Simulation summary

- (001)-oriented monoclinic YAu₄ surface (space group #12), slab thickness = 9.4 Å: r²SCAN density of states within about 0.2 eV of the Fermi level 0.323 states/eV per atom
- ThTlTe2Cl (space group P-1): HSE06 calculated widest gap near the Fermi level 1.984 eV, calculated gap between filled and empty levels 1.984 eV
- triclinic Cs₂Ba₃Cu₂Sb₂S₁₀ (space group #2), Br dopant on a S site (Br_S) (site 1 of 5), 1 out of 20: SevenNet-0 (machine-learned potential) substitution energy -0.52 eV
- cubic FeRh₂In (space group #225), Cu dopant on a Rh site (Cu_Rh), 1 out of 16: PBEsol density of states within about 0.4 eV of the Fermi level 0.970 states/eV per atom, spin polarisation near the Fermi level -69.00 %, net spin moment of the cell 32.5 μB, largest spin moment on one atom 3.253 μB
- orthorhombic ordered YbNi₂As₁.₅P₀.₅ (space group #38): LDA density of states within about 0.4 eV of the Fermi level 0.554 states/eV per atom
- rhombohedral AgBC₄PN₃ (space group #160): HSE06 (remark: doubtful: the cell and its end members may not have kept one structure) energy of mixing from AgBC4N4 and AgBC4P4 in the P-43m structure -24.28 meV/atom
- (311)-oriented cubic CrIr₃ surface (space group #221), slab thickness = 4.6 Å: PBEsol magnetic moment 0.15 μB per atom
- (101̄0)-oriented trigonal Sr₂Ni₃ surface (space group #164), slab thickness = 3.5 Å: WC density of states within about 0.2 eV of the Fermi level 0.993 states/eV per atom, spin polarisation near the Fermi level -36.50 %, largest spin moment on one atom 0.597 μB
- InSn (space group P-6m2): optPBE-vdW density of states within about 0.2 eV of the Fermi level 0.490 states/eV per atom, mean Fermi velocity 12.32 10⁵ m/s
- MgCd2S3 (space group Cmc21), (100) surface, 12.2 Å film: HSE06 mean distance to the nearest neighbour 2.459 Å, distance between the film's outermost nuclei 10.41 Å, shortest distance between two atoms 2.420 Å
- monoclinic ordered Ge₀.₅₆₂₅Si₀.₄₃₇₅ (space group #8), As dopant on a Ge site (As_Ge) (site 8 of 9), 1 out of 18: HSE06 calculated widest gap near the Fermi level 0.754 eV, calculated gap between filled and empty levels 0.000 eV
- CaPd₄In₂, slab cut parallel to the (100) plane, ~12 Å thick, indexed on the ordered crystal's axes: LDA density of states within about 0.2 eV of the Fermi level 0.419 states/eV per atom